1. Mg2Pb3S5 (No. 166): DFT-LDA formation energy from the elements -0.9 eV atom⁻¹
2. La2H2Te2SeS (No. 6): WC formation energy from the elements -1.0 eV atom⁻¹
3. BaRuRhP2 (No. 119): r2SCAN-L formation energy from the elements -1.0 eV atom⁻¹
4. AlB2P2As (No. 44): N12 formation energy from the elements -0.2 eV atom⁻¹
5. SrCaSi (No. 131): PET-OMat-S (machine-learned potential) formation energy from the elements -0.4 eV atom⁻¹
6. Sc2SbSe (No. 166): WC formation energy from the elements -1.3 eV atom⁻¹
7. SnPb2SSe2 (No. 164): MACE-MPA-0 (machine-learned potential) formation energy from the elements -0.5 eV atom⁻¹
8. GeSi5C6 (Pmm2): PET-OMAD-S (machine-learned potential) formation energy from the elements -0.2 eV atom⁻¹
9. Ru3Co2Al5 (No. 123): optB88-vdW formation energy from the elements -0.6 eV atom⁻¹
10. PtAlSi (No. 216): SG4 formation energy from the elements -0.8 eV atom⁻¹
11. Mg3Hf2 (No. 166): HSE06 hybrid DFT formation energy from the elements 0.0 eV atom⁻¹
12. MgCd5S4TeSe (No. 8): HSE06 hybrid DFT formation energy from the elements -0.8 eV atom⁻¹
13. Au5BiF8 (C2/m): DFT-LDA (remark: doubtful: it includes the strain energy of another functional's geometry) formation energy from the elements -1.0 eV atom⁻¹
14. AlB2P2Sb (No. 156): r2SCAN meta-GGA formation energy from the elements -0.1 eV atom⁻¹
15. Pr2Fe3CuB4 (C222): DFT (PBEsol) formation energy from the elements -0.4 eV atom⁻¹
16. SrLaYAg (No. 99): r2SCAN meta-GGA formation energy from the elements -0.1 eV atom⁻¹